Calculations on Nb2WMoS8 [#8] with PBE+D3(BJ) yield a shortest distance from Mo to its first shell of neighbours of 2.407 Å and a longest distance from Mo to its first shell of neighbours of 2.417 Å.
Calculations on Co2GeSi [#4] ([001]–[010] shear strain: +3%) with GGA-PBE yield a mean distance to the nearest neighbour of 2.341 Å, a shortest distance from Co to its first shell of neighbours of 2.309 Å and a longest distance from Co to its first shell of neighbours of 2.869 Å.
With GGA-PBEsol, we obtain for ferroelectric LiNbO3 [#161] a hole mass (harmonic mean over directions) of 1.858 m_e.
With GGA-PBE, we obtain for SnPbGe2 [Pmm2] (+0.8% uniaxial strain along [001]) a lattice constant a of 4.327 Å, a lattice constant b of 4.485 Å, a lattice constant c of 6.514 Å, a density of 6.190 g/cm³, a mean distance to the nearest neighbour of 2.659 Å and a shortest distance from Sn to its first shell of neighbours of 2.712 Å.
Calculations on zinc-blende SiSn with HSE yield a calculated band gap of 1.12 eV.
Calculations on FeCo2CSn [#123] (+1.5% (001) biaxial strain) with GGA-PBEsol yield a magnetic moment of 0.44 μB/atom.
With GGA-PBE, we obtain for cubic Ag2O [Pn-3m] (-0.8% uniaxial strain along [110]) a density of 6.916 g/cm³, a mean distance to the nearest neighbour of 2.083 Å, a shortest distance from O to its first shell of neighbours of 2.082 Å, a longest distance from O to its first shell of neighbours of 2.084 Å and a mean transverse strain of 0.391 %. Experiment gives unstrained Ag2O (cubic, Pn-3m) a density of 7.2 g/cm³ (298 K).
Calculations on Ti4Ta3VC8 [#12] (+2.4% [001] uniaxial strain) with r²SCAN yield a volume of 10.6 Å³/atom.
Calculations on Ti4FeS8 [#12] (at 5 GPa) with r²SCAN yield a lattice constant a of 10.87 Å, a lattice constant b of 6.689 Å, a lattice constant c of 7.874 Å, a density of 3.998 g/cm³, a mean distance to the nearest neighbour of 2.318 Å and a shortest distance from Ti to its first shell of neighbours of 2.358 Å.
With SevenNet-0 (machine-learned potential), we obtain for FeNiB2 [#31] (+2% (001) biaxial strain) a volume of 8.2 Å³/atom.
Calculations on BaCaV2O6 [#187] with LDA (remark: doubtful: it includes the strain energy of another functional's geometry) yield a formation energy of -3.03 eV/atom.
With PBE+D3(BJ), we obtain for AlVO2Se2 [#187] a largest spin moment on one atom of 0.389 μB.
Calculations on PbBi6Te10 [#166] with optB88-vdW yield a calculated band gap of 0.18 eV.
With GGA-PBEsol, we obtain for an isolated sheet of HfPtS4 (biaxial strain ε_∥ = +1.5%) a mean distance to the nearest neighbour of 2.435 Å, a height between the outermost atoms of 2.902 Å, a shortest distance from Hf to its first shell of neighbours of 2.544 Å and a longest distance from Hf to its first shell of neighbours of 2.549 Å.
With GGA-PBEsol, we obtain for La3AlC [#221] a density of states within about 0.2 eV of the Fermi level of 0.802 states/eV per atom.
Calculations on wurtzite-derived ZnSiN2 (-1% (010) biaxial strain) with GGA-PBE yield a longest distance from N to its first shell of neighbours of 1.759 Å and a strain normal to the (010) plane of 0.709 %.
Calculations on Fe3Co2Mn [#123] with PET-OMat-S (machine-learned potential) yield a volume of 11.4 Å³/atom.
With PBE+U, we obtain for Gd2Rh9B6 [#191] a formation energy of -0.63 eV/atom.
Calculations on Hf2Mo3N5 [#139] with LDA yield a volume of 10.4 Å³/atom.
Calculations on SnZn6SeTe6 [#8] with GGA-PBE (remark: doubtful: the result may have an error that comes from the set-up or the analysis) yield a mean distance from the Zn site to its first shell of neighbours of 2.890 Å.
With EAM (force field), we obtain for Cu [#139] an energy relative to the P63/mmc structure of 40.95 meV/atom.
Calculations on wurtzite CdS (+2.4% biaxial strain in (11-20), no Poisson relaxation) with GGA-PBEsol (remark: doubtful) yield a static dielectric constant of 10.4. Measurements on unstrained CdS (P63mc) find a static permittivity of 9.12.
Calculations on Ge9Sn [#160] with PET-OMAD-S (machine-learned potential) yield a volume of 24.0 Å³/atom.
Calculations on Ga2NAs [Cm] with r²SCAN (remark: doubtful: it includes the strain energy of another functional's geometry) yield a formation energy of -0.31 eV/atom.
Calculations on Ba2LaRuO6 [#12] with GGA-PBEsol yield a magnetic moment of 0.30 μB/atom.
Calculations on a sheet of Al2SeS (+3% biaxial strain in its plane) with HSE yield a calculated smallest direct gap of 2.810 eV.
With HSEsol, we obtain for MgFeO3 [#148] a magnetic moment of 0.40 μB/atom.
With PBE+D3(BJ), we obtain for Ta3VS8 [#156] a volume of 17.9 Å³/atom.
Calculations on Hf3Zr4C2N5 [I4mm] (+1.6% biaxial strain in the (001) plane, other dimensions held) with PET-MAD-S 1.6 (machine-learned potential) yield an energy relative to the unstrained cell of 10.31 meV/atom and a mean in-plane stress, positive in tension of 8.144 GPa.
With MACE-MPA-0 (machine-learned potential), we obtain for Cu2CdHfO4 [C2/m] a formation energy of -1.83 eV/atom.
Calculations on Lu4Ti3O12 [#148] (at 16 GPa) with HSEsol yield a calculated smallest direct gap of 4.209 eV.
With GGA-PBEsol, we obtain for an isolated sheet of MoSSe (biaxial strain ε_∥ = +1.2%) an ionization potential of 5.65 eV.